{"compound": "Si occupying Mo sites at the coincidence-lattice interface of tetragonal MoSi₂(110) against Ta-terminated TaN(0001) (WC structure)", "system": "most stable configuration, interfacial area of 0.71 nm² per antisite, 4:9 surface-cell matching, rotated 0.1°, strains of 2.8% and 2.5% applied to TaN", "method": "r²SCAN", "remark": "an idealized interface, with no sites tried inside the TaN", "shortest Si-Si distance from the antisite atom [Å]": 2.36, "shortest Si-Ta distance from the antisite atom [Å]": 2.68, "shortest Si-Mo distance from the antisite atom [Å]": 2.84, "Bader charge of the Si antisite atom [e]": -0.50, "Voronoi volume of the Si antisite atom [Å³]": 14.5}